Calculated properties

Task: estimate the r²SCAN result for orthorhombic ScCu6Zn6 (Immm, No. 71).
Answer: formation energy -0.17 eV per atom